First-principles data

## EuCuOSe (No. 129), (100) facet, t$_{film}$ = 7.8 Å
DFT-HSE06 results
theoretical electronic band gap: 0.00 eV

## YSi$_2$TaO$_8$ (No. 119)
HSE06@PBE results
theoretical electronic band gap: 5.47 eV

## TaSn2S4Se2 (Cm)
HSE06+D3(BJ) results
theoretical electronic band gap: 0.00 eV

## CoTeI (C2/m), sheet, 3 layers
TM results
theoretical electronic band gap: 0.52 eV

## NaLi3C2O6 (P-3m1)
GW (G0W0 from HSE06) results
theoretical electronic band gap: 6.42 eV

## rutile MgF2 (P42/mnm), (100) surface, 13.9 Å film
DFT-HSE06 results
theoretical electronic band gap: 8.78 eV
experimental value: bulk MgF2 (P42/mnm): optical gap = 11.8 eV (single crystal)

## RuH (Fm-3m), (001) surface, 11.9 Å film
vdW-DF3-opt2 results
theoretical electronic band gap: 0.00 eV

## CsInBr$_3$ (No. 2), (010) facet, t$_{film}$ = 7.5 Å
TPSS results
theoretical electronic band gap: 3.01 eV

## Ir$_8$Cu (No. 139)
HISS results
theoretical electronic band gap: 0.00 eV

## Mg$_4$WTe$_3$O$_{16}$ (No. 5)
RS-DDH results
theoretical electronic band gap: 5.08 eV

## MgCdZn8O10 (Cmmm)
DFT-HSE06 results
theoretical electronic band gap: 1.51 eV

## Ra$_2$ZrO$_4$ (No. 139), (001) facet, t$_{film}$ = 13.8 Å
DFT-HSE06 results
theoretical electronic band gap: 3.54 eV